Simulation summary

Within HSE06 on r2SCAN geometries, an H atom (of a hydroxyl; nearest O at 0.964 and 2.64 Å; its O has Ga at 1.95 Å (which has 5 O), In at 2.28 Å (6 O)) at interstitial H (charge -1; as a hydroxyl; nearest metals Ga at 2.4 Å, Zn at 2.8 Å, In at 2.9 Å, Ga at 3.0 Å and Ga at 3.2 Å) in low-density amorphous InGaZnO4 (5.24 g/cm³) (remark: such values missed their lab check, which had only other elements; a learned potential made the glass; it may ionize in a larger cell; metals trap two of the electrons, and in HSE06 such forms are almost never as stable as charge +1; includes a lasting rearrangement of the glass) is found to have a quadrupolar coupling C_Q(²H) of 0.310 MHz and a quadrupolar asymmetry parameter η_Q of 0.05.

Within HSE06-D3(BJ)//r2SCAN+rVV10, the reaction BH3(g) + Cl* → BH2* + HCl(g) (exchange with a surface group; the two bonds swap partners) at a surface Si atom on Cl:Si(001)-2×1 (2.36 nm² cell) (remark: not checked against measurements) is found to have a reactant E_ad (negative for exothermic adsorption) of -0.23 eV, a ΔE_rxn (separated reactants → separated products) of 0.67 eV, an E(adsorbed products before desorption) − E(separated reactants) of 0.20 eV and an E_des of the gas-phase product of 0.47 eV.

Within vdW-DF2, Zr(NMe2)4 adsorbed on bare Mo(110) (coverage 0.89 per nm², intact) is found to have a minimum N-Mo distance between adsorbate N and surface Mo of 2.42 Å.

A Zn atom (bonded to 4 O; 2.74 Å from the defect) at interstitial H (charge -1; as a hydroxyl; nearest metals Zn at 2.4 Å, Zn at 2.4 Å, Zn at 2.6 Å, Zn at 2.7 Å and In at 2.7 Å) in a-In–Ga–Zn–O with cation ratio In:Ga:Zn = 1:3:6 was studied in r2SCAN (remark: such values missed their lab check; a learned potential made the glass; it may ionize in a larger cell; metals trap two of the electrons, and in HSE06 such forms are almost never as stable as charge +1), where its ⁶⁷Zn quadrupole coupling constant (C_Q) equals 33.9 MHz and its quadrupolar asymmetry parameter η_Q equals 0.62.

The reaction O-[C3H9Si]* + ZnEt2 → O-ZnEt* + [C3H9Si]Et (ZnEt2 = diethylzinc) at a full inhibitor layer of (dimethylamino)trimethylsilane (bound by SiMe3(NMe2) + H* → SiC3H9* + C2H7N; 2.8 per nm²) on amorphous SiO2 surface bearing 4.1 OH groups per nm² (1.45 nm² cell, gas at 10 Pa) was studied in transition-state theory on rev-vdW-DF2//r2SCAN+rVV10 (remark: not checked against measurements; one patch of a glass that a learned potential made; the slab has a lower form; with estimated vibrations), where its base-10 logarithm of the per-site net rate in s⁻¹ at 150 °C, assuming no competing reactions equals -22.1, its base-10 logarithm of the per-site net rate in s⁻¹ at 250 °C, assuming no competing reactions equals -18.2 and its base-10 logarithm of the per-site net rate in s⁻¹ at 350 °C, assuming no competing reactions equals -15.5.

One H2 molecule in hydrogenated a-SiCN containing 21 atom % H (Si46N32C26H28 supercell) (at one cell's bottleneck, in a ring of 11 Si, 5 C and 6 N atoms, centred 1.87 Å from the nearest atom of the undisturbed glass, closest contact H to H 1.88 Å) was studied in rev-vdW-DF2 on r2SCAN+rVV10 geometries (remark: not checked against measurements; the glass is a bond-switching model; for the intact gas, which may also react with the glass), where its activation energy of permeability (peak of the lowest-barrier path across the glass, gas-phase reference) equals 0.26 eV and its overall diffusion barrier along the optimal minimum-energy path (MEP) through the glass, referenced to the lowest-energy site equals 0.43 eV.

B in an interstitial position in zinc-blende SiGe (an ordered alloy, net spin 0 μB at charge +1 and 1 μB at charge 0, in a metastable form at charge +1) was studied in HISS (remark: one charge is never the lowest (negative U); such values missed their lab check), where its structural relaxation energy of the q = +1 state from the atomic positions of the q = 0 state equals 0.24 eV, its mean number of phonons emitted (Huang–Rhys factor) on relaxing in charge state +1 from the charge 0 geometry equals 16, its ħω_eff, charge state q = +1, along the +1/0 configuration coordinate equals 15 meV, its structural relaxation energy of the q = 0 state from the atomic positions of the q = +1 state equals 0.08 eV, its mean number of phonons emitted (Huang–Rhys factor) on relaxing in charge state 0 from the charge +1 geometry equals 7.0 and its ħω_eff, charge state q = 0, along the +1/0 configuration coordinate equals 12 meV.

Ca-doped polar orthorhombic ZrO2 (Pca2₁) with Ca on 3.12% of cation sites and charge-compensating vacancies on 1.56% of O sites ((111) film at +1% biaxial strain, one quasi-random Zr31CaO63 cell, single domain, axis 1 the long one and 3 along the polarization as counted from fluorite) was studied in LDA (remark: not checked against measurements), where its piezoelectric tensor component e33 equals -1.42 C/m², its piezoelectric tensor component e31 equals -0.91 C/m², its piezoelectric tensor component e32 equals -1.65 C/m², its piezoelectric tensor component e15 equals -0.14 C/m² and its piezoelectric tensor component e24 equals 0.79 C/m².